the reaction CH3OH* → CH3O* + H* on Mo(321) precovered with 3.0 (CH3)3CN per nm² (1.67 nm² cell) was studied in RPBE//rev-vdW-DF2 (remark: the layer has a lower arrangement that the search missed; the search may have missed a lower arrangement of the layer), where its intrinsic activation energy of the surface step, from the adsorbed reactant equals 0.43 eV and its reverse reaction barrier with respect to separately adsorbed products equals 2.01 eV.

Within rev-vdW-DF2, the reaction Ni(Me-amd)2* → Ni(Me-amd)* + Me-amd* on Al/Ni-terminated NiAl(110) precovered with 4.9 CN per nm² (1.64 nm² cell, Me-amd: N,N'-dimethylacetamidinate) (remark: this method missed its lab check on clean surfaces' barriers; the saddle has no imaginary mode on a rigid slab; the barrier may be too low, as DFT didn't follow the whole path) is found to have an intrinsic activation energy of the surface step, from the adsorbed reactant of 0.68 eV.

BN(C(CH$_3$)(NCH$_3$))(CH$_3$)* + H* formation from BHN(C(CH$_3$)(NCH$_3$))(CH$_3$)* on a (10$\bar{1}$1)-oriented Ru surface was studied in optB88-vdW//rev-vdW-DF2 (remark: the same calculation in rev-vdW-DF2 missed its lab check), where its intrinsic activation energy of the surface step, from the adsorbed reactant equals 0.11 eV.

Within r2SCAN+rVV10//rev-vdW-DF2, the reaction IrCp(CO)2* → IrCp(CO)* + CO* on Ir(111) precovered with 1.2 (Cp) per nm² (surface cell area 1.61 nm²) (remark: the same calculation in rev-vdW-DF2 missed its lab check on clean surfaces' barriers; an adsorbate's ring lies on the surface, and has nearly left its metal) is found to have an intrinsic activation energy of the surface step, from the adsorbed reactant of 0.41 eV.

Within RPBE//rev-vdW-DF2, RhCl(PF3)2* dissociation into RhCl(PF3)* and PF3* on Rh(100) (remark: a bond is so stretched that an adsorbate may be little more than its pieces; it probably has a faster way to split) is found to have an intrinsic activation energy of the surface step, from the adsorbed reactant of 0.07 eV.

Within r2SCAN+rVV10//rev-vdW-DF2, the ligand dissociation step Al(C$_2$H$_5$)(acac)(ad) → Al(C$_2$H$_5$)(ad) + acac(ad) on the Al/Ru-terminated (110) face of RuAl (acac: acetylacetonate) (remark: the same calculation in rev-vdW-DF2 missed its lab check; DFT didn't follow the whole path; the slab's lower magnetic state isn't used) is found to have an intrinsic activation energy of the surface step, from the adsorbed reactant of 0.98 eV.

Within RPBE//rev-vdW-DF2, the reaction Cu(P(CH3)3)(Cp)* → Cu(Cp)* + P(CH3)3* on Al-terminated θ-CuAl2(001) precovered with 21.9 Cu per nm² (surface cell area 1.83 nm²) (remark: an adsorbate's ring lies on the surface, and has nearly left its metal; it may split as it lands; the layer has a lower arrangement that the search missed; the layer is metastable) is found to have an intrinsic activation energy of the surface step, from the adsorbed reactant of 0.23 eV.